bare Cu(111) surface relative to amorphous HfO2 with 6.7 OH nm⁻², initial uptake of tetrakis(tert-butoxo)hafnium after the inhibitor (dimethylamino)trimethylsilane (100 Pa; a layer with a one-molecule gap in each cell wherever it stays), 10 Pa precursor partial pressure by transition-state theory on rev-vdW-DF2//r2SCAN+rVV10 (no better than guessing on published processes) (remark: this method missed its lab check on sticking probabilities; first steps on ideal surfaces, not a film's selectivity; one patch of a glass that a learned potential made; the limits are for a further step that takes 1 s or no time; this approach missed its lab check on selectivity; uptake on HfO2 is rough) => lower limit of log10 of the uptake rate on Cu(111) over that on HfO2 (250 °C) 8.6, upper limit of log10 of the uptake rate on Cu(111) over that on HfO2 (250 °C) 11.5